Q: What does HISS give for a free-standing 2D crystal of CoC₄N₂H₄Cl₂?
A: The theoretical largest spacing between adjacent energy levels near the Fermi level is 3.275 eV, the theoretical energy separation between the highest filled and lowest empty states is 3.275 eV and the maximum local spin moment is 2.696 μ_B.

Task: estimate the HSE06+D3 result for Sb₄Te₃SeBr₄ (P3m1, No. 156).
Answer: theoretical electronic band gap 1.3 eV

In the lab, TiN (rock-salt (B1), Fm-3m) shows a band gap of 0 eV (a metal, no gap).
Task: estimate the HSE12 result for TiN (P6̄2m, No. 189).
Answer: theoretical electronic band gap 0.0 eV

Q: What does r2SCAN give for AgCu8Sn3 (C2) (remark: doubtful)?
A: The average DOS within approximately ±0.4 eV of the Fermi level is 0.240 states/eV per atom.

Task: estimate the r2SCAN result for TiW₇O₁₆ (P1, No. 1).
Answer: D_calc 10.92 g cm⁻³, nearest-neighbor distance averaged over all atoms 2.015 Å, lattice parameter a 6.406 Å, unit-cell parameter b 6.675 Å, c 6.689 Å and mean interatomic distance between titanium and its 7 nearest neighbouring atoms 2.070 Å

Task: estimate the r2SCAN+rVV10 result for a substitutional Bi impurity at the Zn site (Bi_Zn) in Ag₂ZnI₄ (Pmn2₁, No. 31) (1 in 4).
Answer: ΔE_sub 1.9 eV

Task: estimate the r2SCAN result for the WGeAs(010) surface (C2/m, No. 12) (6.5 Å film).
Answer: surface formation energy 1.8 J/m^2

Q: What does r2SCAN give for a neutral Pt vacancy (V_Pt) (site 2 of 3) in Pt₅Pd₃ (P4/mmm, No. 123) (32-atom cell, Pt-rich)?
A: The energy of formation is 0.8 eV.

Q: What does PBEsol give for a neutral Pt vacancy in PtPd3In4 (R-3m) (32-atom cell, from the pure elements)?
A: The energy of formation is 0.9 eV.

Task: estimate the PBEsol result for the (11-20) surface of Ta2V2CN3 (P3m1) (4.7 Å film).
Answer: vacuum work function 4.0 eV

Q: What does PET-MAD-S 1.6 (machine-learned potential) give for BaAg₄As₂ (P4₂/mnm, No. 136)?
A: The volume is 22 Å³ per atom.

Task: estimate the rMS-RPBEl result for Mg₄VO₅ (I4/m, No. 87) (remark: not the ground state).
Answer: maximum local spin moment 2.613 μ_B

Q: What does r2SCAN give for MgNbPd₆ (P4/mmm, No. 123)?
A: The lattice parameter a is 3.946 Å and the c is 7.820 Å.

Task: estimate the HSE06 result for ordered Hf₀.₂₅Zr₀.₇₅O₂ (P422, No. 89).
Answer: D_calc 7.288 g cm⁻³, nearest-neighbor distance averaged over all atoms 2.075 Å, lattice parameter a 5.105 Å, c 5.072 Å, mean interatomic distance between zirconium and its 4 nearest neighbouring atoms 2.101 Å and mean interatomic distance between hafnium and its 4 nearest neighbouring atoms 2.197 Å

Q: What does LAK give for RuCuAl (F4̄3m, No. 216)?
A: The formation energy is 0.2 eV atom⁻¹.

Q: What does LDA give for a free-standing 2D crystal of NbWSSe₃ (Pmn2₁, No. 31) (1 layer) (remark: doubtful: it includes the strain energy of another functional's geometry)?
A: The formation energy is -0.8 eV atom⁻¹.

Q: What does PBEsol+DMFT give for the La₂Rh₂Zn(001) surface (C2/c, No. 15) (3.8 Å film)?
A: The largest local d moment surviving at long times in the paramagnet is 0.025 μ_B, the maximum short-time (τ = 0) d-shell moment is 1.148 μ_B and the QP mass enhancement is 1.023.

Q: What does r2SCAN give for a neutral Si vacancy (V_Si) (site 11 of 15) in ordered Sn₀.₀₆₂₅Si₀.₉₃₇₅ (P3m1, No. 156) (64-atom cell, Sn-rich) (remark: doubtful: the cells may differ in a second way, such as a distortion that only some of them made, so their differences needn't come from the stated change)?
A: The energy of formation is 3.0 eV.

Q: What does PBEsol give for the Sc₄NS(010) surface (C2/m, No. 12) (5.0 Å film)?
A: The surface formation energy is 1.6 J/m^2.

Q: What does HSE06 give for a substitutional Te impurity at the Sb site (Te_Sb) (next to 1 Ga and 3 In) in ordered In₀.₇₅Ga₀.₂₅As₀.₆₂₅Sb₀.₃₇₅ (Pm, No. 6) (1 in 6) (remark: doubtful: it includes the strain energy of another functional's geometry)?
A: The ΔE_sub is 0.1 eV.

Task: estimate the r2SCAN result for the ordered MgPbSe₁.₅Te₀.₅(010) surface (P1, No. 1) (4.2 Å film).
Answer: surface formation energy 0.2 J/m^2

Q: What does r2SCAN+D4 give for a substitutional Sb impurity at the Si site (Sb_Si) in pyrite-type SiN₂ (1 in 8)?
A: The cell spin magnetic moment is 0.999 μ_B and the maximum local spin moment is 0.238 μ_B.

Q: What does PBEsol+DMFT give for NdCo₂P₂ (I4/mmm, No. 139)?
A: The largest local d moment surviving at long times in the paramagnet is 0.375 μ_B, the maximum short-time (τ = 0) d-shell moment is 1.393 μ_B and the QP mass enhancement is 1.696.

Task: estimate the r2SCAN result for Ag substituting for Cd (site 1 of 2) in Cd3ZnTe4 (P-4m2) (1 in 12).
Answer: lattice parameter a 4.507 Å, c 13.08 Å, average distance from the dopant site to its 4 nearest neighbors 2.769 Å and volume change per atom -0.832 %